DFT results

BaCaSn2 [Pmmn], face: (0 0 1), rich: Sn | DFT (r2SCAN) | surface formation energy of the most stable termination of the (001) facet at the upper limit of the tin chemical potential: 0.28 J/m² | WF of the (001) termination with the lowest surface energy at the Sn-rich chemical potential limit: 1.60 eV